Ir3Mg2PdSn4 (space group P-4m2, no. 115) by r2SCAN -> ratio of absorption cross-section to particle volume for a small sphere suspended in water at wavelengths of 400 to 700 nm 19 μm²/μm³, ratio of absorption cross-section to particle volume for a small sphere suspended in water at wavelengths of 700 to 1350 nm 5.4 μm²/μm³
Ho3Cu4Sn4 (space group C2/m) by r2SCAN -> ratio of absorption cross-section to particle volume for a small sphere suspended in water at wavelengths of 400 to 700 nm 12 μm²/μm³, ratio of absorption cross-section to particle volume for a small sphere suspended in water at wavelengths of 700 to 1350 nm 4.8 μm²/μm³
GaIr4TiZn2 (space group P4/mmm, no. 123) by r2SCAN -> ratio of absorption cross-section to particle volume for a small sphere suspended in water at wavelengths of 400 to 700 nm 8.8 μm²/μm³, ratio of absorption cross-section to particle volume for a small sphere suspended in water at wavelengths of 700 to 1350 nm 5.2 μm²/μm³
GaS8Zr4 (space group R-3m, no. 166) by r2SCAN+rVV10 -> ratio of absorption cross-section to particle volume for a small sphere suspended in water at wavelengths of 400 to 700 nm 9.0 μm²/μm³, ratio of absorption cross-section to particle volume for a small sphere suspended in water at wavelengths of 700 to 1350 nm 4.9 μm²/μm³
BiCa2Rh2 (space group C2/c, no. 15) by r2SCAN -> ratio of absorption cross-section to particle volume for a small sphere suspended in water at wavelengths of 400 to 700 nm 19 μm²/μm³, ratio of absorption cross-section to particle volume for a small sphere suspended in water at wavelengths of 700 to 1350 nm 5.1 μm²/μm³
MoRhW (space group I4mm, no. 107) by r2SCAN -> ratio of absorption cross-section to particle volume for a small sphere suspended in water at wavelengths of 400 to 700 nm 8.1 μm²/μm³, ratio of absorption cross-section to particle volume for a small sphere suspended in water at wavelengths of 700 to 1350 nm 2.8 μm²/μm³
Mn4NbP2 (space group P4_2/mnm, no. 136) by r2SCAN -> ratio of absorption cross-section to particle volume for a small sphere suspended in water at wavelengths of 400 to 700 nm 12 μm²/μm³, ratio of absorption cross-section to particle volume for a small sphere suspended in water at wavelengths of 700 to 1350 nm 4.3 μm²/μm³
LaYPt4Ge4 (space group P4mm) by r2SCAN -> ratio of absorption cross-section to particle volume for a small sphere suspended in water at wavelengths of 400 to 700 nm 21 μm²/μm³, ratio of absorption cross-section to particle volume for a small sphere suspended in water at wavelengths of 700 to 1350 nm 6.6 μm²/μm³
BaPd2In9 (space group P6/mmm) by r2SCAN -> ratio of absorption cross-section to particle volume for a small sphere suspended in water at wavelengths of 400 to 700 nm 12 μm²/μm³, ratio of absorption cross-section to particle volume for a small sphere suspended in water at wavelengths of 700 to 1350 nm 2.5 μm²/μm³
hexagonal Laves phase CaMg2 by r2SCAN -> ratio of absorption cross-section to particle volume for a small sphere suspended in water at wavelengths of 400 to 700 nm 30 μm²/μm³, ratio of absorption cross-section to particle volume for a small sphere suspended in water at wavelengths of 700 to 1350 nm 2.3 μm²/μm³
Cu3InTe4 (space group P-4m2, no. 115) by r2SCAN+rVV10 -> ratio of absorption cross-section to particle volume for a small sphere suspended in water at wavelengths of 400 to 700 nm 13 μm²/μm³, ratio of absorption cross-section to particle volume for a small sphere suspended in water at wavelengths of 700 to 1350 nm 19 μm²/μm³
PPt6Y2 (space group R-3m, no. 166) by r2SCAN -> ratio of absorption cross-section to particle volume for a small sphere suspended in water at wavelengths of 400 to 700 nm 15 μm²/μm³, ratio of absorption cross-section to particle volume for a small sphere suspended in water at wavelengths of 700 to 1350 nm 4.3 μm²/μm³
AuCu5La6 (space group Immm, no. 71) by r2SCAN -> ratio of absorption cross-section to particle volume for a small sphere suspended in water at wavelengths of 400 to 700 nm 23 μm²/μm³, ratio of absorption cross-section to particle volume for a small sphere suspended in water at wavelengths of 700 to 1350 nm 7.9 μm²/μm³
CrIr5 (space group Cmmm, no. 65) by r2SCAN -> ratio of absorption cross-section to particle volume for a small sphere suspended in water at wavelengths of 400 to 700 nm 7.4 μm²/μm³, ratio of absorption cross-section to particle volume for a small sphere suspended in water at wavelengths of 700 to 1350 nm 2.7 μm²/μm³
chi-Mo5Re24 by r2SCAN -> ratio of absorption cross-section to particle volume for a small sphere suspended in water at wavelengths of 400 to 700 nm 8.7 μm²/μm³, ratio of absorption cross-section to particle volume for a small sphere suspended in water at wavelengths of 700 to 1350 nm 2.9 μm²/μm³
PtRh2Ta2 (space group C2/m, no. 12) by r2SCAN -> ratio of absorption cross-section to particle volume for a small sphere suspended in water at wavelengths of 400 to 700 nm 9.6 μm²/μm³, ratio of absorption cross-section to particle volume for a small sphere suspended in water at wavelengths of 700 to 1350 nm 4.1 μm²/μm³